Formula  Symmetry  System  Theory  Remark  ΔEf [eV/atom]  expt.
Cr3Fe3N2  P321  1 + 1 superlattice  PBEsol  -  -0.2  -
magnesium zinc silicide MgZnSi  Pmmn  2/2 superlattice  PBEsol  -  0.0  -
Ba2HgSn  P4/mmm  -  HSE06  doubtful: it includes the strain energy of another functional's geometry  -0.6  -
cadmium cyanamide  R-3m  -  RPA@r2SCAN  -  0.1  -
intermetallic Sc4Co3Ga  P4/mmm  -  MACE-MPA-0 (machine-learned potential)  -  -0.4  -
Ba2Ca2SeSTe2  Pm  1 + 1 superlattice  r2SCAN  -  -2.1  -
intermetallic Sc4Au2TlCd  P4/mmm  1/1 superlattice  PBEsol  -  -0.6  -
thallium indium antimonide TlInSb4  P6/mmm  2/2 superlattice  PET-MAD-S 1.6 (machine-learned potential)  -  0.1  -
iridium platinum silicide IrPtSi2  P2_1/c  2/2 superlattice  r2SCAN  -  -0.8  -
intermetallic Ni2Al3  I4/mmm  -  PBEsol  -  -0.5  Ni2Al3 (hexagonal, P-3m1): formation enthalpy -282.4 kJ/mol, or -0.5854 eV/atom (298 K)
Co2 Fe1 Ga2 Ir2 Zn1  P4mm  1/1 superlattice  HSE06  doubtful: it includes the strain energy of another functional's geometry  -0.4  -
intermetallic MnCo3Ga4  P4/mmm  -  LDA  -  -0.3  -